[ωB97X-D3(BJ)] pre-reaction complex of the gas-phase protolysis RuCl₂(CO)₃ + CH₃OH → Ru(CH₃O)Cl(CO)₃ + HCl, singlet state: Ru–Cl distance (bond broken in the reaction) = 2.37 angstrom, Mayer bond order of the Ru–Cl bond broken in the reaction = 0.83, H–O distance (bond broken in the reaction) = 0.98 angstrom, Mayer bond order of the H–O bond broken in the reaction = 0.90, d(Ru–O) for the bond formed by the reaction = 2.17 angstrom, Ru-O MBO (bond formed on reaction) = 0.34
[ωB97X-D3(BJ)] the gas-phase ligand exchange RuHCl(CO)3 + BH3 → RuH2(CO)3 + BH2Cl: length of the reacting Ru–Cl bond in the first reactant = 2.33 angstrom, Mayer bond order of the reacting Ru-Cl bond in the first reactant = 0.82, Hirshfeld charge of Ru in the first reactant = 0.27 e, bond distance d(B–H) (reactant 2, reacting bond) = 1.20 angstrom, second-reactant Mayer bond order for the B–H bond that undergoes reaction = 0.98, Hirshfeld atomic charge q(B) in the second reactant = 0.18 e
[ωB97X-D3(BJ)] product complex of the vapor-phase ligand redistribution Ru(CH₃)₂Cl₂ + Al(CH₃)₃ → Ru(CH₃)₃Cl + Al(CH₃)₂Cl, triplet electronic state: Ru–Cl distance (bond broken in the reaction) = 2.51 angstrom, Mayer bond order of the Ru–Cl bond broken in the reaction = 0.48, Al–C distance (bond broken in the reaction) = 4.16 angstrom, Mayer bond order of the Al–C bond broken in the reaction = 0.00, d(Ru–C) for the bond formed by the reaction = 2.00 angstrom, Ru-C MBO (bond formed on reaction) = 1.11
[ωB97X-D3(BJ)] reactant adduct in the vapor-phase ligand-exchange step RuCl₄ + SiH(CH₃)₃ → RuHCl₃ + SiCl(CH₃)₃, singlet state: Ru–Cl distance (bond broken in the reaction) = 2.19 angstrom, Mayer bond order of the Ru–Cl bond broken in the reaction = 1.04, Si–H distance (bond broken in the reaction) = 1.53 angstrom, Mayer bond order of the Si–H bond broken in the reaction = 0.54, d(Ru–H) for the bond formed by the reaction = 1.73 angstrom, Ru-H MBO (bond formed on reaction) = 0.34